[DFT-r2SCAN] amorphous InGaZnO4 generated with a cooling rate of 3 K/ps, O atom (bonded to 2 In and 2 Ga; 3.29 Å from the defect) at an O vacancy (charge 0; the missing O was bonded to 1 In, 1 Ga and 1 Zn; nearest metals Ga at 1.5 Å, Zn at 1.8 Å, In at 1.8 Å, In at 3.4 Å and Zn at 3.4 Å) (remark: such values missed their lab check; a learned potential made the glass; the sign means little, as η is near 1): oxygen-17 quadrupolar coupling C_Q = -2.74 MHz, ηQ = 0.94